Simulation summary

Formula, System, Functional, Remark, Result
"α-cristobalite SiO2(101) with OSi(CH3)3 and OH surface densities of 2.4 and 2.4 nm⁻², respectively", "band of the antisymmetric C-H stretch of CH3 bonded to Si (6 modes per cell) at the reacting site before the step O-H* + HfCl4 → O-HfCl3* + HCl, cell area 1.6 nm²", r2SCAN+rVV10, not checked against measurements; one of several forms of this termination, "infrared intensity (per cell, field normal to the surface) 10 km/mol"
H-passivated Si(100)-2×1 surface made up of H–Si–Si–H dimers, "band of the skeletal bend at CH bonded to two C and Ru (mixed with the skeletal bend at Ru bonded to five C and two Si; bend of CH bonded to two C and Ru; the higher in wavenumber of 2 such; one mode per cell) at the reacting site after the step Si-H* + Ru(EtCp)(dmpd) → Si-Ru(EtCp)* + Hdmpd (dmpd = 2,4-dimethylpentadienyl), cell area 1.2 nm²", DFT (PBEsol), "not checked against measurements; the product may have lower forms; rough, from few k-points", "infrared intensity (per cell, summed over both in-plane directions) 5.3 km/mol"